Calculated properties

compound, symmetry, system, functional, remark, result
a single Ir adatom on Mo(110) under 1.5% of biaxial tension, -, -, r2SCAN+rVV10, -, "nearest-neighbour distance to Mo at the preferred adsorption site 2.43 Å; adsorption height at the most stable site, measured from the clean surface's topmost atom 1.76 Å; Bader charge q in the most favorable site -0.88 e; adatom spin moment magnitude (Hirshfeld) at the preferred adsorption site 0.00 μB"
nickel monosilicide, "Pnma, no. 62", Ti-for-Si substitution (Ti_Si), r2SCAN, not checked against measurements, "Ti impurity formation energy, referenced to bulk Ti and bulk Si 0.54 eV"
CH adsorbed on Rh(111), -, -, rev-vdW-DF2, -, "shortest C-Rh distance (adsorbate C, surface Rh) 1.97 Å; length of the C–H bond in the adsorbed state 1.10 Å"
a-InGaO (In:Ga = 3:1), -, "In atom (bonded to 6 O; 2.71 Å from the defect) at interstitial H (charge +1; as a hydroxyl; nearest metals In at 2.7 Å, In at 2.8 Å, In at 2.8 Å, Ga at 3.0 Å and In at 3.2 Å)", r2SCAN, "such values missed their lab check, which had only other elements; a learned potential made the glass; includes a lasting rearrangement of the glass", ¹¹⁵In C_Q 175 MHz; asymmetry parameter of the nuclear quadrupole interaction 0.68
"P-O cleavage in PO(OH)2-OSi(OH)3 (cluster model of PSG, etchant: HF2⁻, solvent: water)", -, "extra explicit waters: 3, etchant: 1 M, mechanism: associative", ωB97M-V/C-PCM//B3LYP-D4, this method missed its lab check; the change with temperature is unreliable, lg(k/s⁻¹) per bond from Eyring theory at 80 °C and c(etchant) = 1 mol/L -2.3
gas-phase dissociative electron attachment e⁻ + CuCp(NCMe) → CuCp⁻ + MeCN, -, NCMe: acetonitrile, r2SCAN-D4//ωB97X-D3(BJ), not checked against measurements; a structure keeps a stray imaginary mode, thermochemical threshold at 0 K 0.85 eV
gaseous SbO2, -, name: antimony dioxide, B2GP-PLYP-D3(BJ)//ωB97X-D3(BJ), not checked against measurements; a ground state's spin is unsure, adiabatic ionisation potential (AIP) 10.25 eV
β-Si3N4(0001) with mixed NH2 (6.0 per nm²) and NH (6.0 per nm²) termination, -, "reaction N-SiH(NMe2)2* + H → N-SiH(NMe2)* + HNMe2 (ligand's removal by a hydrogen atom; following N-H* + SiH(NMe2)3 → N-SiH(NMe2)2* + HNMe2; the grafted Si is bonded to one NH of the surface), surface supercell of 1.50 nm²", HSE06-D3(BJ)//r2SCAN+rVV10 with a CCSD(T) cluster correction, not checked against measurements, "energy of adsorption before reaction, with negative values for bound states -0.05 eV; energy of reaction between isolated reactants and isolated products 0.18 eV"